* HfNi in Pnma, (102) surface, no spin: r2SCAN meta-GGA work function 4.0 eV
* Zn2AlAsSe2 in Imm2: r2SCAN meta-GGA net moment 0.0 μB per atom
* InSn2Te2Br in P21/m, (201) surface: r2SCAN+rVV10 surface energy 0.3 J/m²
* Zr4C2O3 in R-3m, (0001) surface: r2SCAN meta-GGA surface energy 0.3 J/m²
* BaPd3O4 in #223: r2SCAN meta-GGA shear modulus 72 GPa, Young's modulus 187 GPa
* Li5Ga2C12 in #164: r2SCAN+rVV10 density 2.69 g/cm³, energy above competing phases 32 meV/atom, cohesive energy 5.70 eV/atom, states at Fermi level 0.18 per eV per atom
* CuNiAsO4 in #2: r2SCAN+U bulk modulus 63 GPa
* anhydrite (CaSO4), (100) surface plane: r2SCAN meta-GGA surface energy 0.3 J/m²
* Zr6Pb3C4 in P-6m2: GGA-PBEsol density 8.91 g/cm³, energy above competing phases 35 meV/atom, states at Fermi level 0.24 per eV per atom
* KLi6Ti8B24 in #191: r2SCAN meta-GGA energy of formation -0.7 eV per atom
* LaAlN2 in #152: the study of doping limits (r2SCAN, against HSE06's band edges) p-type doping limit above the valence-band top 0.56 eV, n-type doping limit below the conduction-band bottom 0.15 eV
* Si2(CN2)N2 in #41: r2SCAN meta-GGA energy of formation -0.8 eV per atom
* (001)-oriented Ti2AlB6 surface in #12, slab: large: BEEF-vdW, on RPBE's structures adsorption energy of Cl by BEEF-vdW -1.87 eV, adsorption energy of OH by BEEF-vdW -1.78 eV, adsorption energy of Cl less that of OH by BEEF-vdW -0.09 eV
* ReMn7Co16Si8 in #225: r2SCAN meta-GGA density 8.16 g/cm³, energy above competing phases 19 meV/atom, cohesive energy 4.89 eV/atom, states at Fermi level 0.33 per eV per atom
* CsRbSiTe3 in #10: HSE06 hybrid DFT calculated least direct gap 1.82 eV
* Mg4NiO5 in Fdd2, ion: Mg, by: vacancy, directions: 1: a learned potential (on structures that it relaxed and DFT didn't) migration barrier for Mg by vacancies along the easiest path, by a learned potential 0.14 eV